Simulation summary

| Compound | Symmetry | Theory | Result |
|---|---|---|---|
| Ba2SrBi2 | P-3m1 | r2SCAN+rVV10 | electron density of states mass 0.65 m_e; effective density of conduction states at 300 K 1.3e+19 per cm³; distance to the next conduction band 0.55 eV; hole mass 0.31 m_e; hole density of states mass 0.58 m_e; effective density of valence states at 300 K 1.1e+19 per cm³ |
| tetragonal CsNaSe | P4/nmm | r2SCAN+rVV10 | electron density of states mass 0.27 m_e; effective density of conduction states at 300 K 3.4e+18 per cm³; distance to the next conduction band 0.13 eV; hole mass 1.8 m_e; hole density of states mass 2.8 m_e; effective density of valence states at 300 K 1.2e+20 per cm³ |
| orthorhombic vanadium pentafluoride | Pnma | r2SCAN+rVV10 | electron density of states mass 8.4 m_e; effective density of conduction states at 300 K 6.1e+20 per cm³; distance to the next conduction band 0.00 eV; hole mass 29 m_e; hole density of states mass 28 m_e; effective density of valence states at 300 K 3.7e+21 per cm³ |
| hexagonal rubidium magnesium chloride | P63/mmc | r2SCAN+rVV10 | electron density of states mass 0.38 m_e; effective density of conduction states at 300 K 5.8e+18 per cm³; distance to the next conduction band 0.26 eV; hole mass 1.9 m_e; hole density of states mass 1.7 m_e; effective density of valence states at 300 K 5.7e+19 per cm³ |
| hexagonal Ba4Nb2O9 | P63/m | DFT-r2SCAN | electron density of states mass 2.6 m_e; effective density of conduction states at 300 K 1.1e+20 per cm³; distance to the next conduction band 0.03 eV; hole mass 6.6 m_e; hole density of states mass 14 m_e; effective density of valence states at 300 K 1.3e+21 per cm³ |
| trigonal SbTeCl | P3m1 | r2SCAN+rVV10 | electron density of states mass 0.23 m_e; effective density of conduction states at 300 K 2.8e+18 per cm³; distance to the next conduction band 0.70 eV; hole mass 0.71 m_e; hole density of states mass 0.81 m_e; effective density of valence states at 300 K 1.8e+19 per cm³ |
| monoclinic K3Pm2TbSe6 | C2/m | r2SCAN+rVV10 | electron density of states mass 1.3 m_e; effective density of conduction states at 300 K 3.9e+19 per cm³; distance to the next conduction band 0.37 eV; hole mass 0.72 m_e; hole density of states mass 1.4 m_e; effective density of valence states at 300 K 4e+19 per cm³ |
| tetragonal CsRb2UF8 | I-4m2 | r2SCAN+U | electron density of states mass 29 m_e; effective density of conduction states at 300 K 4e+21 per cm³; distance to the next conduction band of its spin 0.00 eV; distance to the conduction bottom of the other spin 0.71 eV; hole density of states mass 22 m_e; effective density of valence states at 300 K 2.6e+21 per cm³ |
| orthorhombic SrPtO3 | Cmcm | DFT-r2SCAN | electron density of states mass 4.9 m_e; effective density of conduction states at 300 K 2.7e+20 per cm³; distance to the next conduction band 0.00 eV; hole mass 2.4 m_e; hole density of states mass 6.6 m_e; effective density of valence states at 300 K 4.3e+20 per cm³ |
| triclinic C9H12OS5 | P-1 | r2SCAN+rVV10 | electron density of states mass 3.7 m_e; effective density of conduction states at 300 K 1.8e+20 per cm³; distance to the next conduction band 0.27 eV; hole mass 4.2 m_e; hole density of states mass 3.9 m_e; effective density of valence states at 300 K 1.9e+20 per cm³ |
| monoclinic C14H12CoN4O2 | C2/c | r2SCAN+rVV10 | electron density of states mass 5.9 m_e; effective density of conduction states at 300 K 3.6e+20 per cm³; distance to the next conduction band of its spin 0.00 eV; distance to the conduction bottom of the other spin 0.71 eV; hole density of states mass 12 m_e; effective density of valence states at 300 K 1e+21 per cm³ |
| orthorhombic Lu3TaO7 | Cmcm | DFT-r2SCAN | electron density of states mass 7.5 m_e; effective density of conduction states at 300 K 5.2e+20 per cm³; distance to the next conduction band 0.32 eV; hole mass 2.3 m_e; hole density of states mass 2.6 m_e; effective density of valence states at 300 K 1.1e+20 per cm³ |
| trigonal TlErMgBr6 | P-31c | r2SCAN+rVV10 | electron density of states mass 0.94 m_e; effective density of conduction states at 300 K 2.3e+19 per cm³; distance to the next conduction band 0.07 eV; hole mass 0.87 m_e; hole density of states mass 0.85 m_e; effective density of valence states at 300 K 2e+19 per cm³ |
| tetragonal K2NiF5 | P4/mmm | r2SCAN+U | electron density of states mass 22 m_e; effective density of conduction states at 300 K 2.5e+21 per cm³; distance to the next conduction band of its spin 1.45 eV; hole mass 1.9 m_e; hole density of states mass 10 m_e; effective density of valence states at 300 K 8.2e+20 per cm³ |
| BaMg(CO3)2 | R-3 | DFT-r2SCAN | electron density of states mass 0.99 m_e; effective density of conduction states at 300 K 2.5e+19 per cm³; distance to the next conduction band 0.06 eV; hole mass 2.6 m_e; hole density of states mass 4.2 m_e; effective density of valence states at 300 K 2.2e+20 per cm³ |
| triclinic MgTi3V5O16 | P1 | r2SCAN+U | electron density of states mass 3.0 m_e; effective density of conduction states at 300 K 1.3e+20 per cm³; distance to the next conduction band of its spin 0.20 eV; distance to the conduction bottom of the other spin 0.61 eV; hole mass 19 m_e; hole density of states mass 11 m_e |
| cubic CaMo2O4 | Fd-3m | r2SCAN+U | electron density of states mass 0.48 m_e; effective density of conduction states at 300 K 8.4e+18 per cm³; distance to the next conduction band of its spin 0.27 eV; hole mass 6.2 m_e; hole density of states mass 8.3 m_e; effective density of valence states at 300 K 6e+20 per cm³ |
| tetragonal AmBrF | P4/nmm | DFT-r2SCAN | electron density of states mass 0.33 m_e; effective density of conduction states at 300 K 4.7e+18 per cm³; distance to the next conduction band of its spin 0.01 eV; hole mass 37 m_e; hole density of states mass 35 m_e; effective density of valence states at 300 K 5.2e+21 per cm³ |
| tetragonal NaGaGeO4 | I-4 | DFT-r2SCAN | electron density of states mass 0.42 m_e; effective density of conduction states at 300 K 6.8e+18 per cm³; distance to the next conduction band 4.49 eV; hole mass 3.6 m_e; hole density of states mass 9.3 m_e; effective density of valence states at 300 K 7.1e+20 per cm³ |
| orthorhombic La2AgAlS5 | Cmc21 | DFT-r2SCAN | electron density of states mass 1.8 m_e; effective density of conduction states at 300 K 6.1e+19 per cm³; distance to the next conduction band 0.19 eV; hole mass 2.0 m_e; hole density of states mass 3.5 m_e; effective density of valence states at 300 K 1.6e+20 per cm³ |
| monoclinic CoRuF5 | C2/c | r2SCAN+U | electron density of states mass 20 m_e; effective density of conduction states at 300 K 2.3e+21 per cm³; distance to the next conduction band of its spin 0.00 eV; hole mass 7.8 m_e; hole density of states mass 18 m_e; effective density of valence states at 300 K 1.9e+21 per cm³ |
| tetragonal AgBiPdF6 | P42nm | DFT-r2SCAN | electron density of states mass 20 m_e; effective density of conduction states at 300 K 2.3e+21 per cm³; distance to the next conduction band of its spin 0.00 eV; hole mass 9.8 m_e; hole density of states mass 8.2 m_e; effective density of valence states at 300 K 5.9e+20 per cm³ |
| tetragonal Li2TlVSe4 | I-42m | r2SCAN+rVV10 | electron density of states mass 1.9 m_e; effective density of conduction states at 300 K 6.4e+19 per cm³; distance to the next conduction band 0.31 eV; hole mass 0.52 m_e; hole density of states mass 2.1 m_e; effective density of valence states at 300 K 7.8e+19 per cm³ |
| trigonal PrPm2N3 | P-3m1 | DFT-r2SCAN | electron density of states mass 0.38 m_e; effective density of conduction states at 300 K 5.9e+18 per cm³; distance to the next conduction band 3.16 eV; hole mass 0.44 m_e; hole density of states mass 1.2 m_e; effective density of valence states at 300 K 3.3e+19 per cm³ |